Simulation summary

An Al atom (bonded to 4 O at 1.77 to 1.85 Å; 3.6 Å into the amorphous Al2O3 from the electrode's outer plane) in a stack of W(110)/a-Al2O3/W(110) was studied in r²SCAN ΔSCF (remark: atoms' shifts narrowly missed their lab check; one small model of the interface; the stack has a lower, rebuilt form; the shift's zero is unsure by a few tenths of an eV; the frozen core made Al's shifts 12% off in test molecules), where its core-level Al 2p binding-energy shift (relative to the mean line 3 to 5.5 Å from the metal in the amorphous Al2O3) equals 0.22 eV. hydrogen interstitial defect in a-In-Ga-O, In/Ga = 2/1 (realization no. 2 of the 180-atom cell, electron chemical potential at the CBM, atomic reference ½H2) was studied in DD-PBE0 (remark: a learned potential made the glass; not checked against measurements), where its formation energy at the most stable site (charge +1) equals -0.74 eV and its formation energy at the most stable site (charge -1, counting only the hydride at -1) equals 0.77 eV.